DFT-PBEsol run on ordered Hf0.25Zr0.75S2 in P-4m2 (remark: doubtful) finished: mh* (harmonic average over directions) = 0.345 m_e
DFT-PBEsol run on ordered Mg2Sn0.5Si0.5O4 in F-43m, under biaxial strain of -1.6% in the (001) plane (remark: doubtful) finished: mh* (harmonic average over directions) = 3.040 m_e
mBJ run on ordered Sc0.25Ga0.25Al0.5N in Pm, under biaxial strain of -0.8% in the (001) plane (remark: doubtful) finished: mh* (harmonic average over directions) = 1.657 m_e
PBE+D3(BJ) run on ordered In0.5AlGa0.5Se3, 2D form finished: mh* (harmonic average over directions) = 0.508 m_e